DFT results

r2SCAN meta-GGA predicts that a Ba-on-Ca substitution (Ba(Ca)) in CaO4Ti2 [Cmcm] (with 25% barium) has a density of states within about 0.4 eV of the Fermi energy of 0.415 states/eV per atom.
GGA-PBEsol predicts that Hf14Si9Sr [P1] (distant pair) has a density of states within about 0.4 eV of the Fermi energy of 0.531 states/eV per atom.
HSE06 hybrid DFT gives a vanadium-on-Ta substitution in PtS6SnTa [P1] (1/4 substitution) (remark: doubtful: the cells may differ in a second way, such as a distortion that only some of them made, so their differences needn't come from the stated change) a density of states within about 0.4 eV of the Fermi energy of 0.069 states/eV per atom.
GGA-PBEsol predicts that a Fe-on-Cu substitution (Fe(Cu)) in CuIn3Sr [I4mm] (1/5 substitution) has a density of states within about 0.4 eV of the Fermi energy of 0.490 states/eV per atom, a spin polarization P close to the Fermi level of -20.30 % and a highest spin moment of any atom of 2.309 μ_B.
GGA-PBEsol gives CTiV [I-42d] a density of states within about 0.4 eV of the Fermi energy of 0.562 states/eV per atom.
r2SCAN meta-GGA gives Sr2ZnGa3Al4 [P-4m2] a density of states within about 0.4 eV of the Fermi energy of 0.228 states/eV per atom.
OFR2 predicts that Mg3Y3CuZnGa [P3] has a density of states within about 0.4 eV of the Fermi energy of 0.743 states/eV per atom.
HSE06 hybrid DFT predicts that a neutral vacancy on the Ta sublattice (V(Ta)) in Hf2NTaTi [P4/mmm] (40 atoms per supercell) has a density of states within about 0.4 eV of the Fermi energy of 0.493 states/eV per atom.
r2SCAN meta-GGA gives UNiGa5 [P4/mmm] (remark: not the ground state) a density of states within about 0.4 eV of the Fermi energy of 0.544 states/eV per atom, a spin polarization P close to the Fermi level of 21.67 % and a highest spin moment of any atom of 2.063 μ_B.
r2SCAN meta-GGA gives a Mo-on-Fe substitution (Mo(Fe)) in Fe4MnSc [F-43m] (with 6.25% molybdenum) (remark: doubtful) a density of states within about 0.4 eV of the Fermi energy of 0.914 states/eV per atom, a spin polarization P close to the Fermi level of -44.44 %, a total magnetic moment per cell of 45.36 μ_B and a highest spin moment of any atom of 3.770 μ_B.
optPBE-vdW gives a Cl-on-P substitution (Cl(P)) (6-fold site) in tungsten diphosphide [C2/m] (1/24 substitution) a density of states within about 0.4 eV of the Fermi energy of 0.385 states/eV per atom.
GGA-PBEsol predicts that a neutral Sc-on-Zr antisite in ScZrPd4Ga2 [P-6m2] (32-atom cell) has a density of states within about 0.4 eV of the Fermi energy of 0.564 states/eV per atom.
HSE06 hybrid DFT gives an O-on-B substitution (O(B)) in CuAl2-type diiron boride (with 25% oxygen) a density of states within about 0.4 eV of the Fermi energy of 0.287 states/eV per atom, a spin polarization P close to the Fermi level of -45.73 %, a total magnetic moment per cell of 23.22 μ_B and a highest spin moment of any atom of 3.073 μ_B.
HSE12s predicts that a Ni-on-Ir substitution (Ni(Ir)) in CaGe2IrMn [I-4m2] (with 20% nickel) has a density of states within about 0.4 eV of the Fermi energy of 0.324 states/eV per atom, a spin polarization P close to the Fermi level of 13.70 %, a total magnetic moment per cell of 20.73 μ_B and a highest spin moment of any atom of 4.317 μ_B.
MS-PBEl predicts that a Ni-on-Al substitution (Ni(Al)) in Al12Mo [Im-3] (with 2.08% nickel) has a density of states within about 0.4 eV of the Fermi energy of 0.393 states/eV per atom.
GGA-PBEsol gives a Si-on-Al substitution (Si(Al)) in Ag4AlZn2 [Cmmm] (1/4 substitution) (remark: doubtful) a density of states within about 0.4 eV of the Fermi energy of 0.270 states/eV per atom.
optPBE-vdW predicts that Cl2IV [Cmcm] has a density of states within about 0.4 eV of the Fermi energy of 0.615 states/eV per atom, a spin polarization P close to the Fermi level of 93.32 % and a highest spin moment of any atom of 1.903 μ_B.
HISS+SOC predicts that Ta2TiNb3W8Cr2 [Pm] has a density of states within about 0.4 eV of the Fermi energy of 0.604 states/eV per atom.
GGA-PBEsol predicts that a W-on-Ti substitution (W(Ti)) (12-fold site) in CGa2Ti6 [P4/mmm] (1/24 substitution) has a density of states within about 0.4 eV of the Fermi energy of 0.982 states/eV per atom.
vdW-DF-cx predicts that GeIr2SiTi2 [P-6m2] has a density of states within about 0.4 eV of the Fermi energy of 0.658 states/eV per atom.
HSE06 hybrid DFT gives C2NbTaV [R3m] a density of states within about 0.4 eV of the Fermi energy of 0.348 states/eV per atom.
GGA-PBEsol predicts that Hf substituting for Pu in PuZn2 [Fd-3m] (1 in 8) has a density of states within about 0.4 eV of the Fermi energy of 1.594 states/eV per atom, a spin polarization P close to the Fermi level of 65.81 %, a total magnetic moment per cell of 38.39 μ_B and a highest spin moment of any atom of 5.005 μ_B.
GGA-PBEsol predicts that ζ′-Au5Sn has a density of states within about 0.4 eV of the Fermi energy of 0.282 states/eV per atom.
HSE06 hybrid DFT predicts that a La-on-Y substitution (La(Y)) (next to 3 S and 3 Se) in CS4Se3Y8 [R-3m] (1/16 substitution) has a density of states within about 0.4 eV of the Fermi energy of 0.296 states/eV per atom.